Computed values

[HISS] O vacancy with added 2 F near the interface of SiO2 on relaxed Si0.5Ge0.5(001), within non-crystalline SiO2, 0.0 Å from interface no. 1 (remark: one site in one model; shallow levels aren't counted): stable charge across the gap of Si0.5Ge0.5 = 0.00 e